DFT results

pyrite-type MgSe₂ (space group Pa-3, No. 205), As_Se defect, growth conditions giving the lowest defect formation energy; r2SCAN with HSE06 band edges; formation energy with Fermi level in mid gap: 1.69 eV